Computed values

Formula	Case	Functional	Remark	Reacting B-Cl distance at the transition state [angstrom]	Reacting Hf-N distance at the transition state [angstrom]	Reacting B-N distance at the transition state [angstrom]	Reacting Hf-Cl distance at the transition state [angstrom]
a-Si3N4 with 4.3 NH2/nm² and 4.3 NH/nm²	reaction N-[C6H12BO2]* + HfCl4 → N-HfCl3* + [C6H12BO2]Cl at a full inhibitor layer of pinacolborane (bound by HBpin + H* → BC6H12O2* + H2; 1.7 per nm²), less one molecule per cell,, simulation cell cross-section 1.16 nm²	r²SCAN+rVV10	one patch of a glass that a learned potential made; the slab has a lower form	1.83	2.16	2.27	3.48